r2SCAN+rVV10 gives polar o-phase ZrO2 (Pca21, No. 29) with anion-site fractions of 1.56% N and 1.56% Cl (zero stress, Zr32O62NCl supercell, homogeneous switching with the polar and spacer layers exchanging roles) a mean anion–cation relative displacement of 0.540 Å and an effective anion charge averaged over the switching path of -1.95 e.
r2SCAN+rVV10 predicts that wurtzite Zn0.67Mg0.33O with Ca on 16.7% of the cation sites (stress-free, one quasi-random Zn24Mg16Ca8O48 cell, uniform polarization reversal through the layered hexagonal structure) has a mean anion–cation relative displacement of 1.079 Å and an effective anion charge averaged over the switching path of -2.03 e.
r2SCAN+rVV10 predicts that Sr/Nb co-substituted Pca2₁ HfO2 (Sr on 3.12% of cation sites, Nb on 6.25% of cation sites) (mechanically free, single SQS configuration Hf29Nb2SrO64, uniform polarization flip, spacer layers turn polar and polar layers turn into spacers) has a mean anion–cation relative displacement of 0.575 Å and an effective anion charge averaged over the switching path of -1.96 e.
r2SCAN+rVV10 predicts that Pca2₁ ZrO2 with 12.5% Sc on cation sites, compensated by vacancies on 3.12% of O sites ((111) epitaxial film, biaxial strain of 0%, alloy modelled by one Zr28Sc4O62 SQS, spatially uniform switching where the spacer layers turn polar and the polar layers turn into spacers) (remark: the polar phase is strongly distorted) has a mean anion–cation relative displacement of 0.424 Å and an effective anion charge averaged over the switching path of -1.97 e.
r2SCAN+rVV10 predicts that polar orthorhombic (Pca21) HfO2 with Ba on 6.25% of the cation sites and Ta on 12.5% of the cation sites (stress-free, one quasi-random Hf26Ta4Ba2O64 cell, uniform polarization reversal with the polar and spacer layers swapping roles) has a mean anion–cation relative displacement of 0.539 Å and an effective anion charge averaged over the switching path of -1.92 e.
r2SCAN+rVV10 gives Pca2₁ HfO2 with 6.25% Gd on cation sites, compensated by vacancies on 1.56% of O sites (ε = -2% (biaxial), (001) film, Hf30Gd2O63 SQS supercell, uniform P reversal along the tetragonal-mediated path) a mean anion–cation relative displacement of 0.558 Å and an effective anion charge averaged over the switching path of -2.02 e.
r2SCAN+rVV10 gives wurtzite GaN co-doped with Sr (8.33% of cation sites) and Ge (8.33% of cation sites) (stress-free, single Ga40Sr4Ge4N48 special quasirandom structure, collective polarization reversal through the hexagonal-BN-like intermediate) a mean anion–cation relative displacement of 1.297 Å and an effective anion charge averaged over the switching path of -2.98 e.
r2SCAN+rVV10 gives Sr/Mo co-substituted Pca2₁ HfO2 (Sr on 6.25% of cation sites, Mo on 6.25% of cation sites) (mechanically free, single SQS configuration Hf28Sr2Mo2O64, uniform polarization flip, spacer layers turn polar and polar layers turn into spacers) a mean anion–cation relative displacement of 0.561 Å and an effective anion charge averaged over the switching path of -1.97 e.
r2SCAN+rVV10 gives Pca2₁ HfO2 with 12.5% Y on cation sites, compensated by vacancies on 3.12% of O sites ((001) film, 0% biaxial strain, Hf28Y4O62 SQS cell, homogeneous polarization switching via Pbcm with O crossing the cation planes) a mean anion–cation relative displacement of 0.757 Å and an effective anion charge averaged over the switching path of -2.02 e.
r2SCAN+rVV10 predicts that polar orthorhombic Hf0.5Zr0.5O2 with Ti substituting for 12.5% of the cations ((111) epitaxial film, biaxial strain of 0%, alloy modelled by one Hf14Zr14Ti4O64 SQS, spatially uniform switching where the spacer layers turn polar and the polar layers turn into spacers) has a mean anion–cation relative displacement of 0.550 Å and an effective anion charge averaged over the switching path of -1.96 e.
r2SCAN+rVV10 predicts that Pca2₁ Hf0.5Zr0.5O2 with 3.12% Ba on cation sites, compensated by vacancies on 1.56% of O sites ((111) film, -1% biaxial strain, Zr16Hf15BaO63 SQS cell, homogeneous polarization switching via Pbcm with O crossing the cation planes) has a mean anion–cation relative displacement of 0.651 Å and an effective anion charge averaged over the switching path of -2.04 e.
r2SCAN+rVV10 gives Y/V co-substituted Pca2₁ Hf0.5Zr0.5O2 (Y on 9.38% of cation sites, V on 9.38% of cation sites) (no applied stress, one quasirandom Hf13Zr13Y3V3O64 supercell, single-domain homogeneous reversal by way of the T phase (P4_2/nmc)) (remark: the polar phase is strongly distorted) a mean anion–cation relative displacement of 0.400 Å and an effective anion charge averaged over the switching path of -1.96 e.
r2SCAN+rVV10 predicts that w-Al0.75Sc0.25N with 6.25% Si and 2.08% compensating vacancies on the cation sublattice ((0001) film, 0% biaxial strain, Al32Sc12Si3N48 SQS cell, homogeneous polarization switching via the h-BN-like structure) has a mean anion–cation relative displacement of 1.079 Å and an effective anion charge averaged over the switching path of -3.01 e.
r2SCAN+rVV10 gives wurtzite GaN co-doped with Be (4.17% of cation sites) and Hf (4.17% of cation sites) (stress-free, single Ga44Be2Hf2N48 special quasirandom structure, collective polarization reversal through the hexagonal-BN-like intermediate) a mean anion–cation relative displacement of 1.265 Å and an effective anion charge averaged over the switching path of -2.97 e.
r2SCAN+rVV10 predicts that ZrO2 in the polar orthorhombic Pca2_1 structure with Mg replacing 3.12% of the cations and O vacancies on 1.56% (compensating) and 3.12% (uncompensated) of the O sites (zero stress, single Zr31MgO61 SQS, homogeneous polarization switching via Pbcm, O ions crossing the cation planes) has a mean anion–cation relative displacement of 0.730 Å and an effective anion charge averaged over the switching path of -1.99 e.
r2SCAN+rVV10 predicts that polar orthorhombic (Pca21) HfO2 with N on 3.12% of the anion sites and compensating vacancies on 1.56% of the O sites ((111) film at -2% biaxial strain, Hf32O61N2 cell, uniform polarization reversal through the tetragonal structure) (remark: the tetragonal structure is distorted) has a mean anion–cation relative displacement of 0.550 Å and an effective anion charge averaged over the switching path of -1.97 e.